{"compound": "BaIr", "space_group": "P63/mmc", "system": "C_i (q = 0) defect, 32-atom cell, Ba-rich", "method": "PET-OMat-S (machine-learned potential)", "E_f [eV]": 1.46}
{"compound": "CaPdBN", "space_group": "P4/nmm", "method": "r²SCAN", "lattice constant a [Å]": 3.766, "c-axis lattice parameter [Å]": 7.591, "density ρ [g/cc]": 5.285, "mean NN distance [Å]": 1.842, "smallest interatomic separation [Å]": 1.362, "experiment": "a = 3.774, c = 7.609 Å (tetragonal)"}
{"compound": "Pd2Sn", "space_group": "Pnma", "system": "Ti substituting for Sn, 1 in 8", "method": "r²SCAN", "lattice constant a [Å]": 5.645, "b-axis lattice constant [Å]": 4.318, "c-axis lattice parameter [Å]": 8.157, "average distance from the dopant site to its 10 nearest neighbors [Å]": 2.725, "lattice volume change on a per-atom basis [%]": -1.400}
{"compound": "Rh2Pd", "space_group": "P-3m1", "system": "v_Rh (q = 0) defect, 27-atom cell", "method": "r²SCAN", "avg. 1NN radial relaxation around the defect (+ outward, − inward) [Å]": -0.046, "maximum host-atom displacement [Å]": 0.079}
{"compound": "HfCo4Ge6", "space_group": "I-42m", "system": "Sb_Ge defect (site 1 of 2), 1 in 18", "method": "r²SCAN", "lattice constant a [Å]": 6.193, "c-axis lattice parameter [Å]": 8.533, "average distance from the dopant site to its 4 nearest neighbors [Å]": 2.408, "lattice volume change on a per-atom basis [%]": 1.721}
{"compound": "hexagonal K3Bi", "space_group": "P63/mmc", "system": "(0001) surface plane, 16.3 Å film", "method": "HSE", "mean NN distance [Å]": 3.618, "slab thickness d between the centres of the outermost atoms [Å]": 14.58, "smallest interatomic separation [Å]": 3.573}
{"compound": "IrCo5", "space_group": "Cm", "system": "(010) surface plane, 3.8 Å film", "method": "GGA-PBEsol", "magnetic moment [μ_B/atom]": 1.72}
{"compound": "Sc5GeSe5", "space_group": "P-1", "system": "neutral Se vacancy (site 1 of 3), 33-atom cell, from the pure elements", "method": "PET-OMAD-S (machine-learned potential)", "E_f [eV]": 3.55}
{"compound": "Ta4Nb5", "space_group": "P-3m1", "method": "r²SCAN", "DOS near EF (about ±0.4 eV) [states/eV per atom]": 1.327}
{"compound": "AsP3", "space_group": "R3m", "system": "neutral As vacancy, 64-atom cell, As-rich", "method": "rVV10", "E_f [eV]": 1.63}
{"compound": "MgCdHg2Te4", "space_group": "R3m", "system": "(11-20) surface, 9.2 Å film", "method": "r2SCAN+SOC", "remark": "doubtful: it includes the strain energy of another functional's geometry", "surface energy [J/m²]": 0.23}
{"compound": "VCr2Mn", "space_group": "I4/mmm", "system": "Co_Mn defect, 1 in 8", "method": "MACE-MPA-0 (machine-learned potential)", "substitutional energy [eV]": 0.51}
{"compound": "AgZn2GaTe4", "space_group": "Pm", "method": "r²SCAN", "Debye temperature from elastic wave velocities [K]": 192.6}
{"compound": "Cs5AgBr4", "space_group": "I4/mmm", "system": "(110) surface plane, 14.5 Å film", "method": "PBEsol+D3", "electron affinity [eV]": 1.28}
{"compound": "Hg2ZnTe3", "space_group": "I-4m2", "system": "(100) surface, 9.0 Å film", "method": "r²SCAN", "ionization potential [eV]": 5.16}
{"compound": "LaCoPO", "system": "(100) film, about 10 Å thick", "method": "GGA-PBEsol", "magnetic moment [μ_B/atom]": 0.00}
{"compound": "SrPb2Te3", "space_group": "P-3m1", "system": "(11-20) surface, 6.9 Å film", "method": "HSE", "calculated band gap [eV]": 0.87}
{"compound": "Zr3Pd2In", "space_group": "P4/mmm", "method": "r²SCAN", "heat of formation [eV/atom]": -0.54}
{"compound": "BeCdSn2As4", "space_group": "I-4", "system": "(100) surface plane, 5.8 Å film", "method": "r²SCAN", "surface energy [J/m²]": 0.74}
{"compound": "MoRu3Si2", "system": "(110) slab, about 8 Å thick (on the ordered crystal's own axes), with Co for the outermost Ru", "method": "r²SCAN", "calculated band gap [eV]": 0.00}
{"compound": "CoNiZnGe", "space_group": "F-43m", "system": "(110) surface, 8.1 Å film", "method": "HSE12s", "remark": "doubtful", "workfunction [eV]": 4.72}
{"compound": "VPtSe4", "space_group": "C2/m", "method": "HSE06+D3(BJ)", "magnetic moment [μ_B/atom]": 0.17}
{"compound": "RuCrO4", "space_group": "Cmmm", "system": "(100) surface, 12.6 Å film", "method": "GGA-PBEsol", "remark": "doubtful", "calculated band gap [eV]": 0.00}
{"compound": "NaIn2I3", "space_group": "Immm", "system": "(001) surface plane, 14.3 Å film", "method": "HSE", "surface energy [J/m²]": 0.09}